Calculated properties

We ran rev-vdW-DF2 on an ordered monolayer of the thiol C11H24OS (R-SH → RS* + H*, R = 11-hydroxyundecyl, H* on a surface anion) on adsorbate-free rutile-type TiO2(110) (surface density 3.49 molecules per nm², 2 in each cell) (remark: this kind of calculation missed its lab check; sensitive to the slab's thickness; protons moved, so the layer isn't quite the equation's product) and found that its coating thickness t (highest atom of the surface before coating to highest atom of the monolayer, H ignored) is 9.6 Å.
When an ordered monolayer of the thiol C4H10S (R-SH → RS* + ½ H2, R = butyl) on clean Al(111) single-crystal surface (surface density 4.15 molecules per nm², 2 in each cell) is calculated with rev-vdW-DF2 (remark: this kind of calculation missed its lab check), the coating thickness t (highest atom of the surface before coating to highest atom of the monolayer, H ignored) is 6.1 Å.
When an ordered monolayer of the thiol C7H8S (R-SH → RS* + ½ H2, R = benzyl) on clean Ag(111) single-crystal surface (surface density 4.63 molecules per nm², 2 in each cell) is calculated with rev-vdW-DF2 (remark: this kind of calculation missed its lab check; without the metal adatoms that real thiolates bind), the coating thickness t (highest atom of the surface before coating to highest atom of the monolayer, H ignored) is 7.2 Å.
When an ordered monolayer of the alcohol C10H5F17O (R-OH → RO* + ½ H2, R = 1H,1H,2H,2H-perfluorodecyl) on bare Ir(111) (2.62 molecules per nm², 1 per cell) is calculated with rev-vdW-DF2 (remark: this kind of calculation missed its lab check), the coating thickness t (highest atom of the surface before coating to highest atom of the monolayer, H ignored) is 11.5 Å.